First-principles data

Crystal & Case & Theory & Result \\
\hline
gaseous CHI3 & name: triiodomethane & ωB97M-V//ωB97X-D3(BJ) & iodine 5p content of the orbital containing the added electron in the relaxed negative ion 56 %; carbon 2p content of the orbital containing the added electron in the relaxed negative ion 26 %; carbon 2s content of the orbital containing the added electron in the relaxed negative ion 13 %; r.m.s. radius of the attached electron's orbital in the geometry-optimised anion 2.4 Å \\
gaseous SO2I2 & name: diiododioxosulfur & ωB97M-V//ωB97X-D3(BJ) & iodine 5p content of the orbital containing the added electron in the relaxed negative ion 70 %; sulfur 3s content of the orbital containing the added electron in the relaxed negative ion 11 %; oxygen 2p content of the orbital containing the added electron in the relaxed negative ion 10 %; sulfur 3p content of the orbital containing the added electron in the relaxed negative ion 6 %; r.m.s. radius of the attached electron's orbital in the geometry-optimised anion 2.4 Å \\
gaseous SiHClI2 & name: chlorodiiodosilane & ωB97M-V//ωB97X-D3(BJ) & iodine 5p content of the orbital containing the added electron in the relaxed negative ion 44 %; silicon 3p content of the orbital containing the added electron in the relaxed negative ion 24 %; silicon 3s content of the orbital containing the added electron in the relaxed negative ion 22 %; chlorine 3p content of the orbital containing the added electron in the relaxed negative ion 4 %; r.m.s. radius of the attached electron's orbital in the geometry-optimised anion 2.6 Å \\
gaseous AuI2 & name: gold diiodide & ωB97M-V//ωB97X-D3(BJ) & iodine 5p content of the orbital containing the added electron in the relaxed negative ion 79 %; gold 5d content of the orbital containing the added electron in the relaxed negative ion 21 %; r.m.s. radius of the attached electron's orbital in the geometry-optimised anion 2.7 Å \\
gaseous IF & name: iodine monofluoride & ωB97M-V//ωB97X-D3(BJ) & iodine 5p content of the orbital containing the added electron in the relaxed negative ion 70 %; fluorine 2p content of the orbital containing the added electron in the relaxed negative ion 25 %; r.m.s. radius of the attached electron's orbital in the geometry-optimised anion 1.8 Å \\
gaseous SiFClI & name: chlorofluoroiodosilyl radical & ωB97M-V//ωB97X-D3(BJ) & iodine 5p content of the orbital containing the added electron in the relaxed negative ion 29 %; silicon 3s content of the orbital containing the added electron in the relaxed negative ion 28 %; silicon 3p content of the orbital containing the added electron in the relaxed negative ion 26 %; chlorine 3p content of the orbital containing the added electron in the relaxed negative ion 10 %; fluorine 2p content of the orbital containing the added electron in the relaxed negative ion 4 %; r.m.s. radius of the attached electron's orbital in the geometry-optimised anion 2.2 Å \\
gaseous SnF2I & name: difluoroiodotin & ωB97M-V//ωB97X-D3(BJ) & iodine 5p content of the orbital containing the added electron in the relaxed negative ion 40 %; tin 5s content of the orbital containing the added electron in the relaxed negative ion 27 %; tin 5p content of the orbital containing the added electron in the relaxed negative ion 20 %; fluorine 2p content of the orbital containing the added electron in the relaxed negative ion 11 %; r.m.s. radius of the attached electron's orbital in the geometry-optimised anion 2.3 Å \\